{"formula": "ZrO2 in space group Pca2₁ (No. 29)", "case": "(101) film, biaxial in-plane strain of -2%", "xc": "r²SCAN+rVV10", "density [g/cm³]": 6.174, "effective polar phonon frequency [cm-1]": 320}